Ta₂As₂SO in P-1; BEEF-vdW; density of states within about 0.4 eV of the Fermi level 0.383 states/eV per atom